PBEsol gives orthorhombic hafnium oxide in Pca21 (at 9 GPa) a relative enthalpy ΔH (vs. fluorite phase) of -24.89 meV atom⁻¹.
r2SCAN predicts that orthorhombic titanium dioxide in Pca21 (at 6 GPa) has a relative enthalpy ΔH (vs. fluorite phase) of -238.7 meV atom⁻¹.